When BaLi2Ga in R-3m, no. 166 is calculated with PET-OMAD-S (machine-learned potential), the formation energy is -0.18 eV/atom.

When Nb4W2AgCu in R-3m, no. 166 is calculated with HISS, the calculated E_g is 0.00 eV.

We ran r2SCAN meta-GGA on ZrNi2Ge in P63/mmc (+1.6% biaxial strain in the (0001) plane) and found that its lattice constant a is 4.094 Å, its unit-cell edge length c is 8.012 Å, its volumetric mass density is 8.032 g cm⁻³, its mean nearest-neighbour distance is 2.514 Å, its minimum first-shell coordination distance d_min of Ni is 2.458 Å and its maximum first-shell bond length around nickel is 2.724 Å.

We ran r2SCAN meta-GGA on NaBa2O6At in Fm-3m, no. 225 and found that its electron band mass is 0.48 m₀.

When TaRuCu4 in F-43m, no. 216 is calculated with MS-B86bl, the average DOS within approximately ±0.2 eV of the Fermi level is 0.599 states/eV per atom.

We ran MACE-MPA-0 (machine-learned potential) on Hf2PtNi3Al2 in P3m1, no. 156 and found that its elastic constant C44 is 64.81 GPa, its Poisson's ratio from the Hill-averaged bulk and shear moduli is 0.317, its v_L (polycrystal) is 4.997 km/s, its speed of sound (shear waves, polycrystal) is 2.588 km/s and its elastic Debye temperature θ_D is 348.4 K.

We ran PET-OMat-S (machine-learned potential) on TaTiCo6 in Pmm2, no. 25 (+1% biaxial strain in the (001) plane) and found that its cell volume per atom is 12.0 Å³ per atom.

We ran PET-OMat-S (machine-learned potential) on MgLa3N in Pmmm (-2% biaxial strain in the (010) plane) and found that its cell volume per atom is 27.1 Å³ per atom.

We ran HSE06 hybrid DFT on RuPtPdCu in F-43m, no. 216 (on the lattice of FePtPdCu) and found that its calculated E_g is 0.00 eV.

When Cr2Pd3Pt3 in Fmmm, no. 69 (spins alternating (001) planes) is calculated with r2SCAN meta-GGA, the net magnetization is 0.00 μ_B/atom.

When FePtCo14 in Amm2, no. 38 is calculated with PBEsol+DMFT, the calculated E_g is 0.00 eV.

We ran MACE-MPA-0 (machine-learned potential) on TcPdO4 in P21/c (+3% biaxial strain in the (001) plane, other dimensions held) and found that its ΔE vs. the undeformed cell is 19.91 meV atom⁻¹ and its ⟨σ_∥⟩ (tension positive) is 8.499 GPa.